D019 Fe3Ga in P63/mmc, hexagonal, (10-10) slab, slab thickness = 8.8 Å | r²SCAN | work function: 4.69 eV
MgAl2GeN4 in I-42m, tetragonal, (100) slab, slab thickness = 11.3 Å | r²SCAN | ionization energy: 6.14 eV